Simulation summary

Crystal, Symmetry, Theory, Theoretical E_gap [eV], experiment
Ba2Sr2Bi2I, R-3m, r2SCAN+rVV10, 0.00, -
Zn3Se2S, Cmc2_1, DD-r2SCANH with spin-orbit coupling, 3.20, -
GaF3, P63/mmc, HSE, 7.49, "GaF3 (rhombohedral, R-3c): band gap = 9.6 eV"
Cd3(BO3)N, R3m, DD-r2SCANH with spin-orbit coupling, 1.93, -
LaSiO3F, P-62c, HSE, 7.14, -
langbeinite sulfate of potash magnesia, -, HSE, 7.69, -
CoZr2GeTe2, P-4m2, r²SCAN, 0.00, -
KGa3O5, Pna21, HSE, 4.07, -